Calculated properties

At the DFT-PBE level, Ti3ZrO8 (P2/m) (+1.5% equibiaxial strain in (100)) shows a hole mass (harmonic mean over directions) of 2.305 m_e, an energy relative to the unstrained cell of 4.575 meV/atom and a mean in-plane stress, positive in tension of 4.523 GPa.

At the DFT (LDA) level, β-quartz silica ((11-20) in-plane biaxial strain of +3%, no out-of-plane cell relaxation) (remark: doubtful) shows a hole mass (harmonic mean over directions) of 2.866 m_e.

At the DFT-PBE level, MgZnO2 (P3m1) (-0.5% biaxial strain in the (0001) plane) shows a hole mass (harmonic mean over directions) of 0.842 m_e, an energy relative to the unstrained cell of 0.441 meV/atom and a mean in-plane stress, positive in tension of -1.024 GPa.

According to r2SCAN+rVV10, W2S3Te (Pmc21) (uniaxial [100] strain of -1.2%) has a hole mass (harmonic mean over directions) of 0.832 m_e.

At the DFT-PBE level, Pb2F2ClBr (P4mm) (uniaxially strained by +3% along [100], zero transverse strain) shows a hole mass (harmonic mean over directions) of 1.350 m_e, an energy relative to the unstrained cell of 4.192 meV/atom and a uniaxial stress, positive in tension of 1.932 GPa.

According to PBE+D3(BJ), TaVSe5 (Pm) (remark: doubtful: the gap is so narrow that the bands may be inverted) has a hole mass (harmonic mean over directions) of 1.352 m_e.

According to DFT (LDA), ScAlO3 (P3m1) has a hole mass (harmonic mean over directions) of 1.117 m_e.

According to PBE+D3, CuLaSTe (P21/c) ((010) in-plane biaxial strain of +1.5%, no out-of-plane cell relaxation) has a hole mass (harmonic mean over directions) of 0.339 m_e, an energy relative to the unstrained cell of 4.728 meV/atom and a mean in-plane stress, positive in tension of 2.073 GPa.